Computed values

1. B20 CoSi, slab: large: r2SCAN meta-GGA (remark: −0.26 eV on another face) energy of adsorption of H<sub>2</sub>O (r²SCAN meta-GGA) -0.71 eV